Simulation summary

Crystal & System & Functional & Remark & Minimum energy thermochemically required for the reaction at 0 K [eV] \\
\hline
gas-phase ion-pair formation e⁻ + Si(OMe)3(OAc) → Si(OMe)3⁺ + OAc⁻ + e⁻ & - & r²SCAN-D4//ωB97X-D3(BJ) & not checked against measurements & 8.26 \\
dissociative electron ionisation of an isolated SF$_{4}$Br molecule into SF$_{4}$⁺, atomic bromine and 2 outgoing electrons & - & B2GP-PLYP-D3(BJ)//ωB97X-D3(BJ) & not checked against measurements; a species has a lower, rearranged form; the neutral has a lower form & 10.94 \\
gas-phase ion-pair formation e⁻ + InMe2(CH2Ph) → InMe2⁺ + CH2Ph⁻ + e⁻ & - & r²SCAN-D4//ωB97X-D3(BJ) & not checked against measurements & 7.07 \\
the gas-phase dissociative electron attachment e⁻ + SnBr2I → SnBrI + Br⁻ & - & CCSD(T)//ωB97X-D3(BJ) & not checked against measurements & -1.80 \\
gas-phase dissociative ionization e⁻ + HfF4(thf) → HfF3(thf) + F⁺ + 2 e⁻ & thf: tetrahydrofuran & r²SCAN-D4//ωB97X-D3(BJ) & not checked against measurements & 24.50 \\
electron-attachment-induced cleavage of vapor-phase NbF$_{2}$Cl$_{2}$ into neutral NbFCl$_{2}$ and the atomic fluorine anion & - & B2GP-PLYP-D3(BJ)//ωB97X-D3(BJ) & not checked against measurements & 2.22 \\
reaction W(NO)(g) + e⁻ → W⁻(g) + NO(g) & - & B2GP-PLYP-D3(BJ)//ωB97X-D3(BJ) & not checked against measurements; a ground state's spin is unsure & 1.89 \\
electron-induced dipolar dissociation of gaseous TeH(NCO) into TeH⁺ and NCO⁻ & - & ωB97M-V//ωB97X-D3(BJ) & not checked against measurements & 7.94 \\
gas-phase dissociative ionization e⁻ + SMe → H2CS⁺ + H + 2 e⁻ & parent molecule: methanethiyl radical & ωB97M-V//ωB97X-D3(BJ) & not checked against measurements & 11.49 \\
reaction C$_{3}$F$_{8}$(g) + e⁻ → C$_{2}$F$_{5}$⁺(g) + CF$_{3}$(g) + 2e⁻ & parent molecule: octafluoropropane & r²SCAN-D4//ωB97X-D3(BJ) & - & 12.90 \\
gas-phase dissociative electron attachment e⁻ + SeMeBr → SeMe⁻ + Br & - & PBE0-D3(BJ)//ωB97X-D3(BJ) & not checked against measurements & 0.60 \\
electron-impact ion-pair formation from gas-phase MoH(CO)$_{4}$ producing MoH(CO)$_{3}$⁻ and CO⁺ & - & r²SCAN-D4//ωB97X-D3(BJ) & not checked against measurements & 12.51 \\
gas-phase ion-pair formation e⁻ + SiH(NMe2) → Si(NMe2)⁺ + H⁻ + e⁻ & - & ωB97M-V//ωB97X-D3(BJ) & not checked against measurements & 8.73 \\
PdH(g) + e⁻ → Pd(g) + H⁻(g) & - & r²SCAN-D4//ωB97X-D3(BJ) & not checked against measurements & 1.96 \\
gas-phase dissociative electron attachment e⁻ + BCl2(NHtBu) → BCl(NHtBu) + Cl⁻ & - & B2GP-PLYP-D3(BJ)//ωB97X-D3(BJ) & not checked against measurements & 1.53 \\
the gas-phase dissociative ionization e⁻ + BCl2(NH3) → BCl2⁺ + NH3 + 2 e⁻ & - & ωB97M-V//ωB97X-D3(BJ) & not checked against measurements & 8.27 \\